DFT results

Task: estimate the DFT-LDA result for CsLi2TeBr (space group I4mm, tetragonal) (on the lattice of CsLi2TeCl).
Answer: calculated smallest direct gap 2.604 eV

Task: estimate the r2SCAN meta-GGA result for Mg3Hf2ZrO9 (space group Cmmm).
Answer: calculated smallest direct gap 1.616 eV

Task: estimate the HSE12s result for the yttrium niobium selenide YNbSe4 (space group I4_1/a, tetragonal).
Answer: calculated smallest direct gap 1.096 eV

Q: What does DD-RSH-CAM give for LiSO3F (space group C2/m, monoclinic) (-1.5% biaxial strain in the (001) plane)?
A: The calculated smallest direct gap is 12.07 eV.

Q: What does HSE06 hybrid DFT give for Hg2Zn2Se3Te (space group Cm, monoclinic) (+1.2% biaxial strain in the (001) plane)?
A: The calculated smallest direct gap is 0.705 eV.

Q: What does DSH give for Ba4AsSe2F (space group P2/m, monoclinic)?
A: The calculated smallest direct gap is 1.836 eV.

Q: What does r2SCAN meta-GGA give for the rubidium thallium sulfide RbTlS (space group R3m, rhombohedral)?
A: The calculated smallest direct gap is 1.939 eV.

Q: What does HISS give for Zn2SnTe2Se2 (space group P2, monoclinic)?
A: The calculated smallest direct gap is 0.968 eV.